Calculated properties

[r²SCAN] MnU2N3 (Immm), (011) surface, ending in half a plane of Mn over N: Mn magnetic moment (topmost sites, within atomic spheres) = 3.77 μ_B, U magnetic moment (topmost sites, within atomic spheres) = 1.32 μ_B
[r²SCAN+U+rVV10] MnC6O6N2H6S2F6 (P-1, No. 2), (021) facet, outermost layer ON, subsurface F: Mn magnetic moment (topmost sites, within atomic spheres) = 4.16 μ_B